Within r2SCAN+D3, S41.6As33Ga13Se12.4 glass (remark: a learned potential made the glass) is found to have a calculated gap without tail states of 1.761 eV.
S50.4Se19.6As19Ge11 glass was studied in HSE06 (remark: a learned potential made the glass), where its calculated gap without tail states equals 2.789 eV.
Te79Si11Ge10 glass was studied in HSE06 (remark: a learned potential made the glass), where its calculated gap without tail states equals 1.347 eV.
Within r2SCAN+D3, Se32.9Sb22S20.1Si13Ge12 glass (remark: a learned potential made the glass) is found to have a calculated gap without tail states of 1.720 eV.
Te65Ge28Ga7 glass was studied in r2SCAN+D3 (remark: a learned potential made the glass), where its calculated gap without tail states equals 0.941 eV.
amorphous As27Sb5Se35.4S32.6 was studied in HSE06 (remark: a learned potential made the glass), where its calculated gap without tail states equals 2.389 eV.
Te69Si17Sb14 glass was studied in HSE06 (remark: a learned potential made the glass), where its calculated gap without tail states equals 1.536 eV.
amorphous Si16Te57.1Se26.9 was studied in HSE06 (remark: a learned potential made the glass), where its calculated gap without tail states equals 1.633 eV.
Within HSE06, amorphous As45Sb13Te42 (remark: a learned potential made the glass) is found to have a calculated gap without tail states of 1.344 eV.
Se60Sb24Ge16 glass was studied in HSE06 (remark: a learned potential made the glass), where its calculated gap without tail states equals 2.041 eV.
S63Ge23Ga14 glass was studied in HSE06 (remark: a learned potential made the glass), where its calculated gap without tail states equals 2.922 eV.
Within r2SCAN+D3, S56Si20Ge18Sb6 glass (remark: a learned potential made the glass) is found to have a calculated gap without tail states of 2.092 eV.